According to r²SCANh, AgBr5INa2Y (P1) (remark: doubtful: it includes the strain energy of another functional's geometry) has a formation energy referenced to the R3 phases of Na2YAgI6 and Na2YAgBr6 of -0.092 meV/atom.